First-principles data

Task: estimate the GW (G₀W₀@PBE) result for AlGaInP₃ [P3m1] (shear strain of +3% between the [0001] and [112̄0] directions).
Answer: calculated direct band gap 1.609 eV

Task: estimate the HSE06@PBE result for GeSi₂O₆ [C2] (+2% biaxial strain parallel to (001), zero out-of-plane strain).
Answer: calculated direct band gap 6.814 eV

Task: estimate the GW (G₀W₀@PBE) result for HfNBr [Pmmn] (at 8 GPa).
Answer: calculated direct band gap 3.224 eV

Task: estimate the PBE+D4 result for Ga₂InP₃ [P3m1] (biaxially strained by -2.4% in the (112̄0) plane).
Answer: calculated direct band gap 0.850 eV